Calculated properties

* WZnAl2 (I-4m2, No. 119), neutral Zn-on-W antisite, 36-atom cell: HISS mean density of states in a window of roughly ±0.4 eV centred on EF 0.135 states/eV per atom
* MgZn7S7Se (P3m1), As substituting for S (site 6 of 7), 1 in 21: r²SCAN substitution energy 2.78 eV